First-principles data

r²SCAN ΔSCF on r²SCAN+rVV10 geometries gives a Sn atom (in C6H17N3Sn; bonded to 3 N, and to O of the surface) of the adsorbed product of the step O-Sn(NMe2)3* + H → O-Sn(NMe2)2(NMeCH2)* + H2 (earlier: Sn(NMe2)4 binds at O-H and loses NMe2 as HNMe2) on (101) face of alpha-cristobalite SiO2 carrying 4.9 hydroxyls per square nanometre as single silanols (areal coverage of 0.61 per square nanometer) (remark: not checked against measurements; the product may have lower forms) an initial-state part of the Sn 3d5/2 shift (relative to Sn bonded to 4 N in gaseous Sn(NMe2)4) of 1.78 eV.